{"formula": "Nb₄FeP", "sg": "P4/mcc, tetragonal", "case": "(001) slab, outermost layer a half-occupied layer of FeP, subsurface 4 Nb", "xc": "DFT (r2SCAN)", "vacuum work function [eV]": 4.20}
{"formula": "Ni₂TaAl", "sg": "Fm-3m, cubic", "case": "(100) slab, outermost layer a half-occupied layer of Ni, subsurface TaAl", "xc": "DFT (r2SCAN)", "vacuum work function [eV]": 4.58}